According to ωB97M(2)//PBE0-D3(BJ), gaseous [FeCl2]2 (remark: a ground state's spin is unsure) has an energy of the nonet relative to the singlet of 8.5 kJ/mol.